Calculated properties

HSE06 run on beta-gallium(III) oxide (space group C2/m), aluminum-titanium pair (Al(Ga)–Ti(Ga)), charge 0, spin 1/2, on the Ga site with 6 O at a mean 2.00 Å and the Ga site with 6 O at a mean 2.00 Å, about C1 symmetry, nucleus: Ti with 6 O at 1.96 to 2.15 Å, part of the defect and with the most spin finished: ∫(ρ↑ − ρ↓) dV over the atom's Voronoi cell = 0.904 electrons, s contribution to the site's PAW-sphere spin magnetisation = 0.007 electrons, site-projected net spin of p character (PAW sphere) = 0.007 electrons, d contribution to the site's PAW-sphere spin magnetisation = 0.871 electrons
HSE06-D3//r2SCAN+rVV10 run on aniline adsorbed on chlorinated α-Al2O3(0001), with 5.1 terminal Cl and 5.1 bridging OH per nm², adsorbed as the whole molecule, 0.73 per square nanometre (remark: not checked against measurements; distant slab atoms move, so it may depend on the cell's size; at best metastable, as a reacted form is lower in r2SCAN+rVV10) finished: binding energy to the surface (negative if bound) = -0.92 eV
ωB97M-V//r2SCAN+rVV10 run on amorphous Ta2O5 with 4.7 OH per nm², reaction O-H* + O-TaCl4* → (O)2TaCl3* + HCl (later ligand exchange; following O-H* + TaCl5 → O-TaCl4* + HCl; the grafted Ta is bonded to one O of the surface; one surface proton has also moved), 1.27 nm² cell (remark: not checked against measurements; may be largely strain; one patch of a glass that a learned potential made) finished: reaction energy to the separated products = 0.43 eV, reaction energy to the adsorbed products, before desorption = 0.45 eV
HSE06 on r2SCAN geometries run on amorphous mixed oxide of indium, gallium and zinc in the atomic proportions 2:1:1, Zn atom (bonded to 4 O; 2.89 Å from the defect) at interstitial H (charge +1; as a hydroxyl; nearest metals Zn at 2.5 Å, In at 2.6 Å, Zn at 2.7 Å, Ga at 2.9 Å and Zn at 2.9 Å) (remark: such values missed their lab check; a learned potential made the glass; includes a lasting rearrangement of the glass) finished: zinc-67 quadrupolar coupling C_Q = 24.3 MHz
PW6B95-D3(BJ)//ωB97X-D3(BJ) run on gas-phase abstraction Cu(P(CH3)3)Cp + CH3 → Cu(P(CH2)(CH3)2)Cp + CH4 (remark: the same calculation in ωB97M-V missed its lab check on activation energies) finished: enthalpy of activation at 298 K (doublet pathway, from separated reactants) = 39.1 kJ mol⁻¹
r2SCAN ΔSCF on r2SCAN+rVV10 geometries run on bare Co(0001) slab, surface Co atom (bonded to 9 Co, and to 2 C of the adsorbate; 0.1 Å above the adsorbate-free surface's top heavy atom; one of 2 alike) beside intact adsorbed PhSH, 1.19 nm⁻² coverage (remark: its lab check passed, but had no case like this; its calibration, in a metal, may not carry over; at best metastable, as a reacted form is lower; about the mean of a spin-split line) finished: Co 2p3/2 binding energy (referenced to the Fermi level, calibrated to one measured line) = 778.38 eV
PBE0-D3(BJ)//ωB97X-D3(BJ) run on the gas-phase protolysis SiH(N(CH3)2)3 + HCOOH → Si(N(CH3)2)3(OCHO) + H2 (remark: the same calculation in ωB97M-V missed its lab check on activation energies) finished: activation enthalpy ΔH‡ at 298 K for the singlet pathway from isolated reactants = 98.2 kJ mol⁻¹
HSE06 + transition-state theory with a kT/h prefactor run on V_O near the SiO2/Si0.75Ge0.25(001) interface, Si0.75Ge0.25 strained to Si, 5.7 Å into the amorphous SiO2 from interface 1, total charge 0, reaction: Si-Si + HF → Si-F + H-Si (remark: one path at one site in one model; an end point may not be fully relaxed; the reactants have a lower arrangement; not checked against measurements) finished: log10 of the ZPE-corrected forward rate constant in s⁻¹ at 125 °C = -1.6, log10 of the ZPE-corrected forward rate constant in s⁻¹ at 400 °C = 4.6
HSE06 run on wurtzite GaN (space group P63mc), Sn on Ga's site next to interstitial H, net spin 0 μB at charge +2 and 1 μB at charge +1, in a metastable form at charge +2 (remark: one charge is never the lowest (negative U); the pair isn't bound at some charges; such values missed their lab check) finished: reorganization energy in charge state +2, from the optimized geometry of charge state +1 = 1.39 eV
optB88-vdW//rev-vdW-DF2 run on Al(CH3)2Cl* dissociation into Al(CH3)2* and Cl* on Al-terminated Al3Ta(110) with 8.6 preadsorbed C atoms per nm², surface cell area 1.4 nm² (remark: the same calculation in rev-vdW-DF2 missed its lab check on clean surfaces' barriers; the layer has a lower arrangement that the search missed; the surface itself rearranges; may include a further rebuilding of the surface; further bonds break past the saddle) finished: transition-state energy relative to the gas-phase reactant = -2.52 eV
HSE06 run on Si vacancy near the interface of an Al2O3 layer on 4H-SiC(0001), depth 5.9 Å in 4H-SiC from interface 1, Si-face (0001) 4H-SiC/Al2O3, 4-fold C-coordinated site (remark: one site in one model; the defect moves or rebonds away from this site; this method missed its lab check) finished: A_iso(C-13) at the site of maximum spin density, q = 0 = 63.4 MHz
HSE06-D3(BJ)//r2SCAN+rVV10 with a ωB97M-V cluster correction run on H-terminated Ge(111) (one H per surface Ge atom), etch step (*Ge)GeI3 + H(g) → *Ge• + GeHI3(g) (H• breaking the last Ge-Ge back bond), 1.25 nm² surface cell (remark: not checked against measurements) finished: initial-state adsorption energy E_ad (negative for binding) = 0.05 eV
ωB97M(2) with measured sublimation enthalpies and rev-vdW-DF2's formation energy of the solid run on reaction Ti(N(CH3)2)4(g) + 2 SiH3Cl(g) → TiSi2(s) + 2 HN(CH3)2(g) + 2 CH3NCH2(g) + 2 H2(g) + 2 HCl(g) (remark: the same calculation in ωB97M-V missed its lab check) finished: ΔH_298K for the reaction = 3.06 eV
r2SCAN run on substitutional carbon on the silicon site in the vicinity of the polar-face 4H-SiC/SiO2 interface, 1.4 Å deep in 4H-SiC, interface 2, C-face (000-1) 4H-SiC/SiO2 (remark: one site in one model; shallow levels aren't counted; includes a wider rearrangement of the stack) finished: favored charge state with the Fermi energy at the 4H-SiC VBM = 2 e, lowest-formation-energy charge state at the 4H-SiC conduction band minimum = 0.00 e
PBEsol run on Re diffusion in bulk bcc Mo (remark: the same calculation in r2SCAN missed its lab check) finished: Re–V pair migration energy (Mo sites) = 1.49 eV
transition-state theory on r2SCAN+rVV10 run on Zr/W(110), single adatom at a close-packed step (remark: this method missed its lab check on barriers; the slab's magnetism may be an artefact) finished: adatom jump rate per path on the terrace at 25 °C = 20000 s⁻¹, adatom jump rate per path on the terrace at 100 °C = 790000 s⁻¹, adatom jump rate per path on the terrace at 250 °C = 5.3e+07 s⁻¹, adatom jump rate per path on the terrace at 400 °C = 5.5e+08 s⁻¹